Computed values

formula & space group & functional & result \\
\hline
Na2SrVO(PO4)2 & No. 62 & r²SCAN+U shifted to the HSE06 gap & refractive index extrapolated to infinite wavelength 1.70; high-frequency dielectric constant ε∞ 2.88; real part of the complex refractive index at 589 nm 1.72; optical birefringence (λ → ∞) 0.084; refractive-index anisotropy at 589 nm 0.090; Abbe number 48 \\
Hf3Cu4Si4 & Immm & HSE & calculated band gap 0.00 eV \\
Y3Au2Sn4 & C2/m & r²SCAN & DOS at EF with SOC 0.40 per eV per atom \\
ScHfGaGe3 & Amm2 & r²SCAN & color coordinate L* 78; CIELAB a* (+ red, − green) 2; CIE 1976 b* coordinate -1; CIELAB chroma C* 2 \\
SrPtGa2 & No. 63 & r²SCAN & strontium 4d density of states at the Fermi energy per eV per strontium atom 0.39; platinum 5d density of states at the Fermi energy per eV per platinum atom 0.22; gallium 4s density of states at the Fermi energy per eV per gallium atom 0.050; gallium 4p density of states at the Fermi energy per eV per gallium atom 0.44 \\
Fe4AgAl5 & No. 123 & r²SCAN & V/N 13.0 Å³ per atom \\
Y8CuAl3 & No. 186 & r²SCAN & net magnetic moment μ 0.00 μB/atom \\
ordered Ba0.25Ca0.75Al2 & No. 156 & r²SCAN & V/N 22.5 Å³ per atom \\